Simulation summary

r2SCAN + Landauer transport gives the Si-terminated fluorite CoSi2(111) / about 5 Å of melt-quenched TaN / Si-terminated fluorite CoSi2(111) junction (the lowest in energy of 3 small samples, listed from the bottom up, close-packed rows parallel, the two leads aligned) (remark: this method missed its lab check on sharp joins of pure metals; a learned potential made the glass; the film has reacted with the leads) a specific resistance of 3.87 fΩ m², a mean electron reflection probability of 76.1 % and a Landauer conductance per area of 0.1967 ×10¹⁵ S/m².
PBEsol (partly with r2SCAN force constants) + T-matrix and Boltzmann transport gives the O<sub>Sb</sub> defect in AlSb (space group F-43m) (charge -1, O relaxed off the site, no free-carrier scattering, 1e20 defects/cm³) (remark: the same calculation in r2SCAN missed its lab check on dopants that give free carriers; the defect's scattering is probably a little low) a reduction of the lattice thermal conductivity at 300 K of 72 % and an added thermal resistivity at 300 K of 62 m K/kW.
B2GP-PLYP-D3(BJ)//ωB97X-D3(BJ) gives the gas-phase ion-pair formation e⁻ + GeMeBr3 → GeMeBr2⁺ + Br⁻ + e⁻ (remark: not checked against measurements) a thermochemical threshold energy at 0 K of 7.56 eV.
HSE06 on r2SCAN+rVV10 geometries gives polar orthorhombic (Pca21) HfO2 ((101) film at -2% biaxial strain, lowest unconstrained path found for polarization reversal in 32 formula units) (remark: the saddle is unconfirmed) a calculated band gap (at the transition state) of 6.35 eV.
rev-vdW-DF2 gives the reaction Si(CH3)(OC(CH3)(CHC(CH3)(O)))* → acac* + SiCH3* on Ir(111) (acac: acetylacetonate) (remark: this method missed its lab check) an activation barrier from the adsorbed reactant of 0.59 eV.
r²SCAN gives the (O<sub>i</sub>–S<sub>Si</sub>) defect complex in diamond cubic Si (charge +1, C1 symmetry, atom: the defect's O, with 2 Si as neighbours) a single-atom (Einstein) wavenumber (stiffest axis, with all other atoms held) of 988 cm-1, a single-atom (Einstein) wavenumber (middle axis, with all other atoms held) of 289 cm-1 and a single-atom (Einstein) wavenumber (softest axis, with all other atoms held) of 171 cm-1.
TASK on r2SCAN geometries gives heavily yttrium-doped ZnO (P63mc, 6.25% of the zinc replaced, 2.6×10²¹ dopant atoms/cm³) (periodic array of neutral dopants, at the undoped r2SCAN lattice, no spin-orbit coupling) (remark: the same calculation in HSE06 missed its lab check) a Fermi level above the valence band edge of 3.667 eV, a rise of the absorption edge of 1.836 eV, an optical effective mass of the electrons of 0.556 m_e and a unscreened plasma energy of 2.56 eV.
rev-vdW-DF2 gives interstitial N in the subsurface of Ni/Si-terminated NiSi(111) (axes b < a < c, the most weakly bound atom of an adsorbed layer of 10.4 N atoms/nm² (8 per cell), with the others left on the surface, most stable site 2.15 to 4.3 Å deep) (remark: this method missed its lab check on pure metals) an energy relative to N on the surface of 1.34 eV.
r²SCAN gives an O atom (bonded to 4 Zn; 3.07 Å from the defect) at interstitial H (charge +1; as a hydroxyl; nearest metals Zn at 2.4 Å, Zn at 2.4 Å, In at 2.6 Å, Zn at 2.8 Å and Zn at 2.9 Å) in amorphous InGaZnO_x (In/Ga/Zn molar ratio 3/1/1) (remark: not checked against measurements; a learned potential made the glass; without the cell's charged background, about 0.2 eV higher per unit of positive charge; with the core hole its sign may differ) an initial-state O 1s binding-energy shift (relative to its element's mean in the defect-free film) of 0.66 eV and an initial-state O 1s binding-energy shift (relative to the same atom without the defect) of 0.28 eV.
LAK on r2SCAN geometries gives an H atom (of a hydroxyl; nearest O at 0.966 and 2.44 Å; its O has Ga at 1.89 Å (which has 4 O), Zn at 1.97 Å (4 O)) at an O vacancy holding two H (charge +2; as one H on metal and a hydroxyl; the missing O was bonded to 2 Ga and 1 Zn; nearest metals Ga at 1.7 Å, Ga at 1.9 Å, In at 4.0 Å, Ga at 4.0 Å and Zn at 4.2 Å) in low-density amorphous structure of InGaZnO<sub>4</sub> at 5.24 grams per cubic centimetre (remark: such values missed their lab check, which had only other elements; a learned potential made the glass) a quadrupole coupling C_Q of ²H of 0.297 MHz and a field-gradient asymmetry η of 0.08.
binary-encounter-Bethe (BEB) theory on Hartree-Fock orbitals with an ωB97M-V threshold gives gaseous SiEt(NMe2) (name: (dimethylamido)(ethyl)silicon) (remark: not checked against measurements) a total electron-impact ionization cross section at 8 eV of 0.0396 Å², a total electron-impact ionization cross section at 10 eV of 0.709 Å², a total electron-impact ionization cross section at 12 eV of 1.53 Å², a total electron-impact ionization cross section at 15 eV of 3.11 Å², a total electron-impact ionization cross section at 20 eV of 6.72 Å² and a total electron-impact ionization cross section at 30 eV of 12.0 Å².
r2SCAN+rVV10 predicts that an N atom (in C3H3N2; bonded to H and 2 C) of reacted imidazole (split into C3H3N2 (on Mo) and H (on Mo)) on Mo(110) with half a monolayer of O adsorbed at three-fold hollows in a (2×1) pattern (coverage 0.89 per nm²) (remark: other products may be lower) has a bond length N-H of 1.01 Å, a shortest bond length N-C of 1.35 Å, a longest bond length N-C of 1.38 Å and a height above the adsorbate-free surface's top heavy atom of 2.0 Å.
ωB97M-V//ωB97X-D3(BJ) predicts that cleavage of the Ir(OH)<sub>2</sub>–OH bond in gas-phase Ir(OH)<sub>3</sub> (remark: not checked against measurements; a ground state's spin is unsure; spin-contaminated) has a bond dissociation energy at 0 K of 3.15 eV.
RPBE//rev-vdW-DF2 gives surface decomposition of CH<sub>2</sub>C(CH<sub>2</sub>)NH<sub>2</sub>* to CH<sub>2</sub>C(CH<sub>2</sub>)NH* + H* on the Al termination of θ-CuAl<sub>2</sub>(001) (remark: not checked against measurements; the surface itself rearranges) a reaction energy (each species adsorbed separately) of -0.46 eV.
RPBE gives a pseudomorphic Mo film on the bare Ti-terminated TiN(111) surface (remark: the same calculation in r2SCAN+rVV10 missed its lab check on wetting; the slab's magnetism may be an artefact) an energy per atom to add monolayer 1 from the unstrained bulk metal (negative if it wets) of 0.53 eV, an energy per atom to add monolayer 2 from the unstrained bulk metal of -0.02 eV, an energy per atom to add monolayer 3 from the unstrained bulk metal of 0.41 eV, a change in surface energy from the first monolayer, against the bulk metal of 1.10 J/m² and a binding energy per atom of the first monolayer against free atoms (positive if bound) of 5.12 eV.
B2GP-PLYP-D3(BJ)//ωB97X-D3(BJ) predicts that the gas-phase ion-pair formation e⁻ + IrF4 → IrF3⁺ + F⁻ + e⁻ (remark: not checked against measurements; includes a large, rough spin-orbit shift; a ground state's spin is unsure) has a thermochemical threshold energy at 0 K of 11.19 eV.
optB88-vdW on rev-vdW-DF2 geometries predicts that an ordered monolayer of the alkyne C10H18 (R-C≡CH → RCC* + ½ H2, R = octyl) on clean copper (100) surface (4.51 molecules per nm², 2 per cell) (remark: not checked against measurements) has a reaction energy per molecule (from the uncoated surface and the gas, negative if favourable) of -1.79 eV.
RPBE on rescaled r2SCAN geometries predicts that a free-standing 0.72 nm thick (100) film of NiAl (space group Pm-3m) (5 atomic layers, both faces Al-terminated, with 6.1 O atoms/nm² adsorbed in an ordered layer on the top face, 300 K, current along [010]) (remark: not checked against measurements) has a ballistic conductance per width of 7.62 G₀/nm, a ballistic conductance per cross-sectional area of 0.810 ×10¹⁵ S/m², a ratio to the bulk's ballistic conductance per area of 0.839 and a ratio to the bulk's conductivity (at the same constant relaxation time) of 0.583.
HSE06 gives C40 TaSi<sub>2</sub> (space group P6<sub>2</sub>22) (r2SCAN structure) a product ρλ of resistivity and mean free path (constant mean free path, along a) of 19.2 ×10⁻¹⁶ Ω m², a product ρλ of resistivity and mean free path (constant mean free path, along c) of 20.7 ×10⁻¹⁶ Ω m² and a product ρλ of resistivity and mean free path (constant mean free path, from the conductivity's mean over directions) of 19.7 ×10⁻¹⁶ Ω m².
r2SCAN+rVV10//rev-vdW-DF2 predicts that SiH<sub>2</sub> on Co/Si-terminated CoSi(100) (remark: the same calculation in rev-vdW-DF2 missed its lab check; the slab's lower magnetic state isn't used) has a formation energy (against SiH4(g) and H2(g)) of -1.18 eV.
rev-vdW-DF2//r2SCAN+rVV10 predicts that iPrOH adsorbed on bare anatase TiO2(101) (coverage 0.86 per nm², intact) has an adsorption energy (negative if bound) of -1.12 eV.
RPBE//r2SCAN+rVV10 gives the reaction La(CH3COO)* + 2 Cl* → La vacancy + LaCl2(CH3COO)(g) at a top La atom (originally bonded to 8 Cl) on LaCl3(10-10) (1.96 nm² cell) (remark: not checked against measurements) a desorption energy of the etch product of 2.21 eV.
rev-vdW-DF2 on r2SCAN+rVV10 geometries predicts that one Ne atom in amorphous phase of ZrO<sub>2</sub> (at one cell's lowest site, centred 2.32 Å from the nearest atom of the undisturbed glass, closest contact Ne to O 2.48 Å) (remark: not checked against measurements; a learned potential made the glass) has a solution energy (from the free gas, negative if bound) of 0.41 eV.
ωB97M-V/SMD//B3LYP-D4 gives the second transition state in the aqueous cleavage of the Sn-O bond of Sn(CH3)(OH)2-OSn(OH)2CH3 (a cluster model of a tin-oxo resist) by HF2⁻ with NH4⁺ (3 further explicit waters, etchant at 1 mol/L, its parts already together, a path on which the metal first binds the new group; at this point: Sn-F forms) a Sn-O Wiberg bond order (bond to the leaving group) of 0.66, an intrinsic atomic orbital charge on the central Sn of 1.85 e, an intrinsic atomic orbital charge on the leaving O of -1.00 e and a Sn-F Wiberg bond order (forming bond) of 0.05.